Calculated properties

Formula & Symmetry & System & Method & Direction-averaged hole mass m$_h$ (harmonic mean) [m_0] \\
\hline
ordered Mg$_{0.25}$Zn$_{0.75}$O & #6 & biaxial ε$_∥$ = -0.75%, (010) plane & PBEsol+D3 & 0.661 \\